Calculated properties

* the reaction CH2CCH* + O* → CHCCH* + OH* on W(110): optB88-vdW//rev-vdW-DF2 (remark: not checked against measurements) ΔE of reaction with adsorbates at infinite separation 1.18 eV
* decomposition of adsorbed CCCHCC to adsorbed CCHCC and adsorbed atomic carbon on the Ru(10-11) surface: RPBE//rev-vdW-DF2 (remark: not checked against measurements) ΔE of reaction with adsorbates at infinite separation -0.64 eV
* reaction Al(hfac)(CH3)* → Al(CH3)* + hfac* on Rh(111), hfac: hexafluoroacetylacetonate: optB88-vdW//rev-vdW-DF2 (remark: this method puts whole depositions too far uphill) ΔE of reaction with adsorbates at infinite separation 1.19 eV
* hydroxylated m-ZrO2(-111) with 4.5 bridging OH/nm², reaction O-H* + Hf(NMe2)4 → O-Hf(NMe2)3* + HNMe2 (Hf(NMe2)4 = tetrakis(dimethylamido)hafnium) at a full inhibitor layer of butanal (bound by butanal + H* → C4H9O*; 3.0 per nm²), less one molecule per cell,, 1.33 nm² surface unit cell: rev-vdW-DF2//r2SCAN+rVV10 (remark: not checked against measurements) reaction energy to the adsorbed products, relative to the separated reactants -1.44 eV
* amorphous WO3, OH coverage 4.1 nm⁻² (native WOx model), reaction RuO4 → RuO4 (which only trades O with the surface, and is left with no bond to it), 1.46 nm² surface unit cell: r2SCAN+rVV10 (remark: not checked against measurements; a product has no bond to the surface, and might desorb; one patch of a glass that a learned potential made) reaction energy to the adsorbed products, relative to the separated reactants -0.60 eV
* elementary step *SiCl → *Cl + *Si on Cu(111): optB88-vdW//rev-vdW-DF2 (remark: not checked against measurements) ΔE of reaction with adsorbates at infinite separation 0.25 eV
* bare TiN(100), reaction C4H12NSi* + H2 → C4H13NSi + H* at a full inhibitor layer of bis(dimethylamino)dimethylsilane (bound by SiMe2(NMe2)2 → SiC4H12N* + C2H6N*; 1.1 per nm²), 1.78 nm² cell: RPBE//r2SCAN+rVV10 (remark: r2SCAN+rVV10 missed its lab check on layers' densities and losses; other bonds change too) overall reaction energy, separated reactants to separated products -0.08 eV
* step in which surface-bound Al(N(CH3)2)2 and RhCl(CO)2 react to leave Al(N(CH3)2)2Cl and Rh(CO)2 bound to the (110) face of RhAl terminated by aluminum and rhodium: r2SCAN+rVV10//rev-vdW-DF2 (remark: this method puts whole depositions too far uphill) ΔE of reaction with adsorbates at infinite separation -0.91 eV
* elementary step *Al(N(CH3)3) → *Al + *N(CH3)3 over Mo(110): RPBE//rev-vdW-DF2 (remark: this method puts whole depositions too far uphill) ΔE of reaction with adsorbates at infinite separation 0.74 eV
* SiCl2I* → SiCl2* + I* on the Si-terminated CoSi2(111) surface: rev-vdW-DF2 (remark: not checked against measurements) ΔE of reaction with adsorbates at infinite separation -0.38 eV
* clean Ge(001)-(2×1) surface with Si as the topmost atomic layer, reaction BH3(g) → BH2* + H* (dissociative adsorption) at the two atoms of one dimer (bare Si and bare Si), surface cell area 2.56 nm²: RPBE//r2SCAN+rVV10 (remark: not checked against measurements) reaction energy from separated reactants to product -1.58 eV
* amorphous Al2O3 with 7.2 OH per 100 Å² of surface, reaction Si2H6 → SiH2(SiH3)* + H*, 1.11 nm² surface unit cell: rev-vdW-DF2//r2SCAN+rVV10 (remark: not checked against measurements; a product has no bond to the surface, and might desorb; one patch of a glass that a learned potential made; the slab has a lower form) reaction energy to the adsorbed products, relative to the separated reactants -0.20 eV
* the reaction AlH(CH3)2* → AlH(CH3)* + CH3* on Al/Ir-terminated IrAl(110): r2SCAN+rVV10//rev-vdW-DF2 (remark: this method puts whole depositions too far uphill; a bond is so stretched that an adsorbate may be little more than its pieces) ΔE of reaction with adsorbates at infinite separation -0.43 eV
* the reaction Si2H6* + F* → SiH3SiH2* + HF* on Ru/Si-terminated CsCl-type RuSi(110): rev-vdW-DF2 (remark: not checked against measurements; an adsorbate has partly split; a bond is so stretched that an adsorbate may be little more than its pieces) ΔE of reaction with adsorbates at infinite separation 0.98 eV
* O atom transfer from adsorbed OSiO to the Si-terminated C54-TiSi2(111) surface, leaving SiO*: RPBE//rev-vdW-DF2 (remark: not checked against measurements) ΔE of reaction with adsorbates at infinite separation 0.19 eV
* MoOCl(a) → MoO(a) + Cl(a) on the Si-terminated (112) face of the tetragonal polymorph of MoSi2: rev-vdW-DF2 (remark: this method puts whole depositions too far uphill) ΔE of reaction with adsorbates at infinite separation 0.13 eV
* reaction Ni(dmap)2* → Ni(CH3N(CH3)CH2C(CH3)O)(dmap)* + H* on Ni/Si-terminated NiSi(111), dmap: 1-dimethylamino-2-propoxide: RPBE//rev-vdW-DF2 (remark: this method puts whole depositions too far uphill) ΔE of reaction with adsorbates at infinite separation -1.33 eV
* SiH3CH2CHCH2* → SiH2CH2CHCH2* + H* on the Si-terminated NiSi2(111) surface: RPBE//rev-vdW-DF2 (remark: not checked against measurements) ΔE of reaction with adsorbates at infinite separation -0.43 eV
* clean In-adatom InN(0001)-(2×2) surface, reaction H2O(g) → OH* + H* (dissociative adsorption; OH goes to the In rest atom and H to the In adatom) at an adatom and the nearest rest atom (bare In and bare In), surface cell area 1.30 nm²: HSE06-D3(BJ)//r2SCAN+rVV10 (remark: not checked against measurements; its electronic state is in doubt) reaction energy from separated reactants to product -1.57 eV
* reaction Al(C2H5)2(MeCp)* → Al(C2H5)(MeCp)* + C2H5* on Al/Sc-terminated Al3Sc(111): r2SCAN+rVV10//rev-vdW-DF2 (remark: this method puts whole depositions too far uphill) ΔE of reaction with adsorbates at infinite separation -0.15 eV
* methylated amorphous SiO2 with 2.8 × 10¹⁴ Si-CH3/cm² and 1.4 × 10¹⁴ OH/cm² (SiOCH model), reaction O-H* + Ru(EtCp)(NC4H4) → O-Ru(EtCp)* + pyrrole (Ru(EtCp)(NC4H4) = (ethylcyclopentadienyl)(pyrrolyl)ruthenium) at a full inhibitor layer of bis(dimethylamino)dimethylsilane (bound by SiMe2(NMe2)2 + H* → SiC4H12N* + C2H7N; 0.7 per nm²), 1.45 nm² surface unit cell: optB88-vdW//r2SCAN+rVV10 (remark: not checked against measurements; one patch of a glass that a learned potential made; the slab may have a lower form) reaction energy to the adsorbed products, relative to the separated reactants 0.08 eV, overall reaction energy, separated reactants to separated products 0.98 eV
* x = 1.5 composition of a-SiOₓ modeled by Si44O66, reaction Si-O + H2O → Si-OH + H-O of one molecule with one Si-O bond, at a typical Si–O–Si linkage of 124°, breaking bond 1.64 Å, target Si bonded to 4 O, leaving O to 2 Si: r2SCAN on r2SCAN+rVV10 geometries (remark: the same calculation in r2SCAN+rVV10 missed its lab check on reaction energies; the glass is a bond-switching model) ΔE_rxn (vs. free molecule + empty glass, negative = favourable) 0.84 eV
* reaction Ir(EtCp)(cod)* + O* → Ir(EtCp)* + cyclo[CH(O)CH2CH2CHCHCH2CH2CH]* on Ir(111), cod: 1,5-cyclooctadiene: optB88-vdW//rev-vdW-DF2 (remark: this method puts whole depositions too far uphill) ΔE of reaction with adsorbates at infinite separation -1.76 eV
* AlClF2* → AlClF* + F* on the Al-terminated RuAl(100) surface: rev-vdW-DF2 (remark: this method puts whole depositions too far uphill) ΔE of reaction with adsorbates at infinite separation 0.75 eV
* a-Si3N4, reaction Si-N + NH3 → Si-NH2 + H-N of one molecule with one Si-N bond, lowest among the bonds of this kind examined: PBE0-D3(BJ) on r2SCAN+rVV10 geometries (remark: the same calculation in r2SCAN+rVV10 missed its lab check on reaction energies; a learned potential made the glass; the attacked bond doesn't fully break) ΔE_rxn (vs. free molecule + empty glass, negative = favourable) -0.48 eV
* Si(100)-(2×1), with one H on each dimer atom, reaction Si-H* + SiH3Cl → Si-SiH2Cl* + H2, 1.18 nm² cell: rev-vdW-DF2//r2SCAN+rVV10 (remark: not checked against measurements) reaction energy to the adsorbed products, relative to the separated reactants -0.31 eV, overall reaction energy, separated reactants to separated products -0.27 eV, E_des of the gaseous product 0.04 eV
* the reaction Si2H6* + F* → SiH3SiH2* + HF* on Si-terminated Mo3Si(110): rev-vdW-DF2 (remark: not checked against measurements; an adsorbate has partly split) ΔE of reaction with adsorbates at infinite separation 0.63 eV
* sp²-bonded amorphous BN, reaction B-N + H2 → B-H + H-N of one molecule with one B-N bond, breaking one 1.51 Å bond picked so that both TS and product lie low in energy, where the target B has 3 bonds to N and the outgoing N has 3 to B, the breaking one meeting the others at 105° and 135°: r2SCAN+rVV10 (remark: this method missed its lab check on reaction energies; the glass is a bond-switching model) ΔE_rxn (vs. free molecule + empty glass, negative = favourable) -2.57 eV
* the reaction HCN* → CH* + N* on Si-terminated PtSi(011) (axes b < a < c): rev-vdW-DF2 (remark: not checked against measurements; the surface itself rearranges) ΔE of reaction with adsorbates at infinite separation 1.55 eV
* HN(CH3)2(a) → N(CH3)2(a) + H(a) on the Si-terminated (112) face of the tetragonal polymorph of WSi2: RPBE//rev-vdW-DF2 (remark: not checked against measurements) ΔE of reaction with adsorbates at infinite separation -0.55 eV
* surface reaction Ta(NH2)F(a) → Ta(NH2)(a) + F(a) on the N termination of ε-TaN(10-11): optB88-vdW//rev-vdW-DF2 (remark: this method puts whole depositions too far uphill) ΔE of reaction with adsorbates at infinite separation 0.36 eV
* bare AlN(10-10) surface, reaction In(CH3)3(g) → In(CH3)2* + CH3* (dissociative adsorption; In(CH3)2 goes to the N atom and CH3 to the Al atom) at two bonded surface atoms (bare Al and bare N), surface cell area 1.23 nm²: ωB97M-V//r2SCAN+rVV10 (remark: not checked against measurements) reaction energy from separated reactants to product -2.67 eV